Calculated properties

r²SCAN+D3(BJ)-ATM run on Sr2Ir (#225) finished: formation energy = -0.12 eV per atom
rVV10 run on Mg2NiBr6 (#12) finished: formation energy = -1.40 eV per atom
LAK run on Cu3ScIn2O6 (#12) (remark: doubtful: it includes the strain energy of another functional's geometry) finished: formation energy = -1.90 eV per atom
DFT-HSE06 run on Cs2CdGeTe4 (#121) finished: formation energy = -0.72 eV per atom
SevenNet-l3i5 (machine-learned potential) run on YIn5O9 (#8) finished: formation energy = -1.82 eV per atom
PET-OMAD-S (machine-learned potential) run on In4Al2P3Sb3 (R3) finished: formation energy = -0.12 eV per atom
optB88-vdW run on Li8S3O (Pm-3m) finished: formation energy = -1.60 eV per atom
MS1 run on MgTaPt2 (#123) (remark: doubtful: it includes the strain energy of another functional's geometry) finished: formation energy = -0.81 eV per atom
DFT-r2SCAN run on K2MgZrS4 (#10) finished: formation energy = -1.72 eV per atom
PET-MAD-S 1.6 (machine-learned potential) run on In2AlSb3 (#59) finished: formation energy = 0.01 eV per atom
SevenNet-0 (machine-learned potential) run on Pb2SeO4F2 (C2/c) finished: formation energy = -1.44 eV per atom
PET-OMAD-S (machine-learned potential) run on WPd8 (I4/mmm) finished: formation energy = -0.15 eV per atom
DFT-HSE06 run on CaMg5Cu2 (#71) (remark: doubtful: it includes the strain energy of another functional's geometry) finished: formation energy = -0.06 eV per atom
r²SCAN+SOC run on Ca3Nb3Ir6Al2Zn (#22) finished: formation energy = -0.63 eV per atom
DFT-r2SCAN run on NiAl2Ru2 (#83) finished: formation energy = -0.55 eV per atom
SCAN run on Sr4Ir4Ga2SiGe (#107) (remark: doubtful: it includes the strain energy of another functional's geometry) finished: formation energy = -0.68 eV per atom
MACE-MPA-0 (machine-learned potential) run on U3Pd2PtIn3 (#174) finished: formation energy = -0.30 eV per atom
MACE-MPA-0 (machine-learned potential) run on Hf3TiV2Ta4C10 (#6) finished: formation energy = -0.72 eV per atom
PET-MAD-S 1.6 (machine-learned potential) run on ordered Ta0.5Nb0.5W3 (#44) finished: formation energy = -0.05 eV per atom
SevenNet-l3i5 (machine-learned potential) run on Co2Pd3 (R-3m) finished: formation energy = 0.02 eV per atom
DFT-r2SCAN run on TaTe2Br2 (C2/m) (remark: doubtful: it includes the strain energy of another functional's geometry) finished: formation energy = -0.64 eV per atom
rMS-RPBEl run on ZrTe3 (#11) (remark: doubtful: it includes the strain energy of another functional's geometry) finished: formation energy = -0.75 eV per atom
DFT-PBEsol run on Hf3NbCN2 (#107) finished: formation energy = -1.26 eV per atom
optPBE-vdW run on TmHg (Pm-3m) (remark: doubtful: it includes the strain energy of another functional's geometry) finished: formation energy = -0.53 eV per atom
DFT-HSE06 run on HgSe (Pmn21) (remark: doubtful: it includes the strain energy of another functional's geometry) finished: formation energy = -0.20 eV per atom [measured: HgSe (F-43m): formation enthalpy -10.35 kcal/mol (298 K)]
SCAN run on Bi2Sb2STe5 (#8), free-standing 2D crystal, layer number N = 1 (remark: doubtful: it includes the strain energy of another functional's geometry) finished: formation energy = -0.12 eV per atom
rMS-RPBEl run on CaCo2B2N (I4/mmm) (remark: doubtful: it includes the strain energy of another functional's geometry) finished: formation energy = -0.50 eV per atom
rVV10 run on V3CrSe8 (#166), free-standing 2D crystal, layer number N = 1 finished: formation energy = -0.48 eV per atom
r²SCAN+SOC run on YRuSi (#129) (remark: doubtful: it includes the strain energy of another functional's geometry) finished: formation energy = -0.90 eV per atom
optB88-vdW run on Ta5Nb (R-3m) finished: formation energy = 0.14 eV per atom
r²SCAN+rVV10 run on In2SiS3 (#2) (remark: doubtful: it includes the strain energy of another functional's geometry) finished: formation energy = -0.61 eV per atom
DFT-PBEsol run on Ce2Ru2Al (Cmce) finished: formation energy = -0.43 eV per atom